Simulation summary

| formula | case | method | remark | result |
|---|---|---|---|---|
| hfac ligand transfer from SiHOC(CF$_{3}$)(CHC(CF$_{3}$)(O))* to the Cu(111) surface to give SiH* | hfac: hexafluoroacetylacetonate | rev-vdW-DF2 | this method missed its lab check | barrier height from the adsorbed reactant to the transition state 0.50 eV |
| *SiHN(C(CH$_{3}$)(NCH$_{3}$))(CH$_{3}$) → *Me-amd + *SiH over Rh(111) | Me-amd: N,N'-dimethylacetamidinate | optB88-vdW//rev-vdW-DF2 | the same calculation in rev-vdW-DF2 missed its lab check | barrier height from the adsorbed reactant to the transition state 0.23 eV |
| the reaction CH3CCCCH* → CH2CCCCH* + H* on Mo(110) | - | rev-vdW-DF2 | this method missed its lab check | barrier height from the adsorbed reactant to the transition state 0.62 eV; transition-state level on the energy profile, with the gas-phase reactant as zero -5.02 eV |
| the reaction cyclo[CH2CH2CH2CH2CH]* → cyclo[CH2CH2CH2CHCH]* + H* on Ni/Si-terminated NiSi(111) | - | rev-vdW-DF2 | this method missed its lab check | barrier height from the adsorbed reactant to the transition state 1.30 eV |
| the reaction Ta(N(CH3)2)2(NH2)* → Ta(N(CH3)2)2(NH)* + H* on N-terminated ε-TaN(10-11) | - | rev-vdW-DF2 | this method missed its lab check | barrier height from the adsorbed reactant to the transition state 0.84 eV |
| reaction Ru(CH2CHCHCH2)(PhEt)* → Ru(CH2CHCHCH)(PhEt)* + H* on Ru(0001) precovered with 7.5 NH per nm² | 1.59 nm² cell, PhEt: ethylbenzene | rev-vdW-DF2 | this method missed its lab check on clean surfaces' barriers | barrier height from the adsorbed reactant to the transition state 0.67 eV; transition-state level on the energy profile, with the gas-phase reactant as zero -0.42 eV; ΔE$_{TS}$ relative to the clean surface (gas-phase reference for both) 2.48 eV |
| the reaction SiCl3CH2CHCH2* → SiCl2CH2CHCH2* + Cl* on Si-terminated MnP-type RhSi(011) (axes b < a < c) | - | optB88-vdW//rev-vdW-DF2 | the same calculation in rev-vdW-DF2 missed its lab check | barrier height from the adsorbed reactant to the transition state 0.98 eV; transition-state level on the energy profile, with the gas-phase reactant as zero -0.25 eV |
| dissociation of adsorbed CH$_{2}$N into adsorbed CH$_{2}$ and N on W(110) | - | optB88-vdW//rev-vdW-DF2 | the same calculation in rev-vdW-DF2 missed its lab check | barrier height from the adsorbed reactant to the transition state 0.97 eV |
| CHNH* fragmentation step giving CH* + NH* on a TiN(100) slab with an N/Ti mixed termination | - | r²SCAN+rVV10//rev-vdW-DF2 | the same calculation in rev-vdW-DF2 missed its lab check | barrier height from the adsorbed reactant to the transition state 1.76 eV |
| the reaction SiClN(C(CH3)(NCH3))(CH3)* → SiN(C(CH3)(NCH3))(CH3)* + Cl* on Si-terminated IrSi(011) (axes b < a < c) | - | r²SCAN+rVV10//rev-vdW-DF2 | the same calculation in rev-vdW-DF2 missed its lab check; the saddle has no imaginary mode on a rigid slab | barrier height from the adsorbed reactant to the transition state 0.57 eV |
| SiHCH₂CHCH₂* -> SiCH₂CHCH₂* + H* on δ-Ni₂Si(100) with Ni termination, in the b < a < c setting | - | rev-vdW-DF2 | this method missed its lab check | barrier height from the adsorbed reactant to the transition state 0.29 eV |
| loss of one H atom from adsorbed CH$_{3}$CH$_{2}$CH$_{2}$CH$_{3}$ to the Al/Sc-terminated Al$_{3}$Sc(111) surface, leaving CH$_{3}$CH$_{2}$CH$_{2}$CH$_{2}$* and H* | - | RPBE//rev-vdW-DF2 | the reactant is unbound in this method, so this means little | barrier height from the adsorbed reactant to the transition state 1.56 eV |
| the reaction C2H6* → C2H5* + H* on Si-terminated CoSi2(111) | - | RPBE//rev-vdW-DF2 | the reactant is unbound in this method, so this means little | barrier height from the adsorbed reactant to the transition state 1.49 eV |
| the reaction Al(CH3)Cl* → Al(CH3)* + Cl* on Al-terminated Al3Ti(110) | - | rev-vdW-DF2 | this method missed its lab check; the top lies below the separated reactants or products | barrier height from the adsorbed reactant to the transition state 0.22 eV |
| CNH* → NH* + C* on the Al-terminated θ-CuAl$_{2}$ (001) surface | - | RPBE//rev-vdW-DF2 | - | barrier height from the adsorbed reactant to the transition state 0.97 eV |
| CH$_{2}$C(ads) → CH$_{2}$(ads) + C(ads) on Si-terminated NiSi$_{2}$(111) | - | rev-vdW-DF2 | this method missed its lab check; the surface itself rearranges; a much lower path may exist | barrier height from the adsorbed reactant to the transition state 2.50 eV |
| surface reaction Pt(PF$_{3}$)$_{2}$(a) → Pt(PF$_{3}$)(a) + PF$_{3}$(a) over Si-terminated PtSi(011) (axes b < a < c) | - | rev-vdW-DF2 | this method missed its lab check | barrier height from the adsorbed reactant to the transition state 0.89 eV |
| fragmentation of adsorbed SiI$_{2}$OH into SiI$_{2}$ and OH adspecies on Si-terminated Mo$_{3}$Si(110) | - | optB88-vdW//rev-vdW-DF2 | the same calculation in rev-vdW-DF2 missed its lab check | barrier height from the adsorbed reactant to the transition state 1.03 eV |
| CHOH* fragmentation step giving CH* + OH* on a CoSi(100) slab with an Co/Si mixed termination | - | optB88-vdW//rev-vdW-DF2 | the same calculation in rev-vdW-DF2 missed its lab check | barrier height from the adsorbed reactant to the transition state 0.74 eV |
| dissociation of adsorbed SiBr$_{2}$Cl$_{2}$ into SiBr$_{2}$Cl* and Cl* on Si-terminated NbSi$_{2}$(10-12) | - | rev-vdW-DF2 | this method missed its lab check; a lower path, on which other bonds change too, may exist | barrier height from the adsorbed reactant to the transition state 0.37 eV; transition-state level on the energy profile, with the gas-phase reactant as zero -0.10 eV |
| surface step SiIOH(ads) → OH(ads) + SiI(ads) on CsCl-structured RuSi(110) with mixed Ru/Si termination | - | r²SCAN+rVV10//rev-vdW-DF2 | the same calculation in rev-vdW-DF2 missed its lab check; the saddle has no imaginary mode on a rigid slab | barrier height from the adsorbed reactant to the transition state 0.97 eV |
| CH$_{2}$NC* fragmentation step giving CH$_{2}$* + CN* on a RhAl(110) slab with an Al/Rh mixed termination | - | optB88-vdW//rev-vdW-DF2 | the same calculation in rev-vdW-DF2 missed its lab check | barrier height from the adsorbed reactant to the transition state 0.63 eV |
| SiH$_{3}$SiH$_{2}$SiH$_{2}$* → SiH$_{3}$SiH$_{2}$* + SiH$_{2}$* on Si-terminated tetragonal MoSi$_{2}$(112) | - | optB88-vdW//rev-vdW-DF2 | the same calculation in rev-vdW-DF2 missed its lab check | barrier height from the adsorbed reactant to the transition state 0.67 eV |
| the reaction TaF2* → TaF* + F* on Al-terminated Al3Ta(110) | - | r²SCAN+rVV10//rev-vdW-DF2 | the same calculation in rev-vdW-DF2 missed its lab check; DFT didn't follow the whole path | barrier height from the adsorbed reactant to the transition state 0.79 eV |